First-principles data

Formula & System & Theory & Mean Z*$_⊥$(Al), perpendicular to c [e] & Mean transverse (Born) effective charge Z*$_T$ of Al for displacement and polarization along c [e] & Mean Z*$_⊥$(Y), perpendicular to c [e] & Mean transverse (Born) effective charge Z*$_T$ of Y for displacement and polarization along c [e] & Mean Z*$_⊥$(Sc), perpendicular to c [e] & Mean transverse (Born) effective charge Z*$_T$ of Sc for displacement and polarization along c [e] \\
\hline
wurtzite Al$_{0.75}$Sc$_{0.25}$N containing 16.7 at.% yttrium relative to total cations & (0001) film, equibiaxial strain 0%, one SQS realization, cell contents Al$_{28}$Sc$_{12}$Y$_8$N$_{48}$ & r²SCAN+rVV10 & 2.65 & 2.73 & 3.23 & 3.39 & 3.01 & 3.31 \\